Simulation summary

We ran r2SCAN meta-GGA on cubic hafnium indium nitride (Hf6In2N) in Fm-3m and found that its electrons per atom (filled shells, N 2p) is 4.1 and its band centre from the Fermi level (filled shells, N 2p) is -5.03 eV.
We ran r2SCAN meta-GGA on tetragonal CaRh2In2 intermetallic in P4/mbm and found that its plasma frequency is 4.39 eV, its rms Fermi velocity is 6.44 ×10⁵ m/s, its resistivity times mean free path is 17.2 ×10⁻¹⁶ Ω m², its lowest plasma frequency is 3.88 eV, its highest plasma frequency is 4.62 eV and its resistivity times mean free path along best axis is 16.0 ×10⁻¹⁶ Ω m².
When cubic La4NiAl12 intermetallic in Im-3m is calculated with r2SCAN meta-GGA, the interband ε2 (3 eV) is 16 and the interband ε2 (5 eV) is 7.9.
We ran r2SCAN meta-GGA on NaTaSiO5 in C2/c and found that its volume is 12 Å³ per atom.